Calculated properties

| Crystal | Symmetry | Case | Functional | Result | experiment |
|---|---|---|---|---|---|
| OSn | No. 29 | uniaxial strain ∥ [100]: +3% | SCAN+rVV10 | energy at which optical absorption first reaches 10 per micrometre 2.932 eV; reflectance at 589 nm 23.95 %; index of refraction at 589 nm 2.916; optical extinction coefficient at a wavelength of 589 nm 0.049; index of refraction at 193 nm 1.539; optical extinction coefficient at a wavelength of 193 nm 1.245 | unstrained OSn (P4/nmm): refractive index = 2.78 (at 589 nm) |
| Pt2S10Ti2V | No. 164 | in the unit cell of VSn2Pt2S10 | PBEsol+DMFT | long-time d-shell moment in the paramagnet (maximum over sites) 1.354 Bohr magnetons; max. instantaneous d moment 2.133 Bohr magnetons; m*/m_band 2.052 | - |
| Ga2CS | P-4m2 | - | PET-OMat-S (machine-learned potential) | bulk modulus B0 98 GPa | - |
| BaNi2Ru3 | No. 191 | - | DFT-r2SCAN | single-crystal elastic constant C33 243.6 GPa; single-crystal elastic constant C44 57.82 GPa; Poisson's ratio νH in the Hill approximation 0.424 | - |